Q: What does PBEsol give for Al3CuTi4 (space group P3m1, trigonal)?
A: The electronic density of states near the Fermi level (within about 0.2 eV) is 0.865 states/eV per atom.

Task: estimate the HSE06 result for BaNaSb (space group P4/nmm, tetragonal) (lattice parameters set to NaBaAs values).
Answer: calculated lowest direct band-gap energy E_dir 0.767 eV

Task: estimate the WC result for ZrHfCN (space group I-4m2).
Answer: average volume per atom 12.1 Å³ per atom

Q: What does AM05 give for BiFr4AsP4 (space group Fmm2, orthorhombic) (remark: doubtful: it includes the strain energy of another functional's geometry)?
A: The energy of mixing ΔE_mix (reference states: Fr2AsP2 and Fr2BiP2, both in space group Fmmm) is 1.812 meV atom⁻¹.

Task: estimate the HSE06+D3(BJ) result for Bi2P2Te4I3Br (space group Cm).
Answer: incompressibility 25 GPa

Q: What does r²SCAN give for FeBi3O (space group Pm-3m, cubic) (lattice parameters set to Bi3GaO values) (remark: doubtful)?
A: The lowest Γ-point phonon frequency excluding acoustic modes (imaginary reported as negative) is -90.83 cm-1.

Q: What does HSE06 give for BiCu2CsCl6 (space group R-3, rhombohedral) (at a pressure of 1.5 GPa)?
A: The calculated bandgap energy is 3.61 eV.

Task: estimate the mBEEF result for GaNi9Ge2 (space group P-3m1, trigonal) (remark: doubtful: it includes the strain energy of another functional's geometry).
Answer: formation energy per atom -0.33 eV atom⁻¹